First-principles data

formula  symmetry  method  energy of formation [eV per atom]
InPtPd2  P4/mmm  r2SCAN  -0.47
Li4ZnFeO6  C2  r2SCAN+U  -1.71
CsAmMo2O8  Pccm  r2SCAN  -2.50
Fr3Ca2At2Br5  I4/mmm  r2SCAN+rVV10  -2.04
VZrAmEuO6  Cm  r2SCAN+U  -3.30
Fe2AsS3  Pm  r2SCAN  -0.41
Mg3NaRb4F12  Im-3m  r2SCAN  -3.23
Zr2In5  P4/mbm  r2SCAN  -0.36
Ga3Pd2RuMg3  P-62m  r2SCAN  -0.49
BaP3  C2/m  r2SCAN  -0.83
PtK4As2  R-3m  r2SCAN+rVV10  -0.51
Li2Mg2NiPtIn2  P-4m2  r2SCAN  -0.48
CsInUBr6  P-31c  r2SCAN+U  -1.55
Zn3Po2Se  Cc  r2SCAN+rVV10  -0.43
Ba2ZnAl4Si3  P-4m2  r2SCAN  -0.28
C13H8BrN3O  P-1  r2SCAN+rVV10  0.05